monoclinic HfO2 (P21/c), W on Hf's site next to a vacancy of Hf, charge -1, spin 1/2, about C1 symmetry, nucleus: W with 7 O at 1.75 to 2.30 Å, part of the defect, 3.67 Å from the atom with the most spin; HSE06 hybrid DFT (remark: this charge is never the stable one); site spin magnetisation (Voronoi-cell integration) 0.000 electrons
4H-silicon carbide, Cd substitutional on Si, 4H polytype, charge 0, spin 1, on the hexagonal site of Si, about Cs symmetry, nucleus: Si with 4 C at 1.84 to 1.89 Å, 1.84 Å from the atom with the most spin, mean of 2 alike; HSE06 hybrid DFT; site spin magnetisation (Voronoi-cell integration) 0.004 electrons; atomic s spin population ρ_s (PAW sphere) -0.002 electrons; local p-channel spin population (PAW-sphere projection) -0.005 electrons; d-projected spin magnetization within the atom's PAW sphere 0.007 electrons